cyclohexa-1,3-diene on the Rh(100) surface, 1.82 nm² cell, chd: 1,3-cyclohexadiene | rev-vdW-DF2 (remark: not checked against measurements) | mean adsorption energy per adsorbate (negative if bound) (0.6 per nm²): -2.70 eV | mean adsorption energy per adsorbate (negative if bound) (1.7 per nm²): -2.58 eV | mean adsorption energy per adsorbate (negative if bound) (2.2 per nm²): -2.52 eV | mean adsorption energy per adsorbate (negative if bound) (2.8 per nm²): -2.39 eV
an adlayer of CH3 on Ir(100), 1.19 nm² cell | rev-vdW-DF2 (remark: a forced packing, past saturation) | mean adsorption energy per adsorbate (negative if bound) (10.9 per nm²): -1.94 eV | mean adsorption energy per adsorbate (negative if bound) (11.8 per nm²): -1.74 eV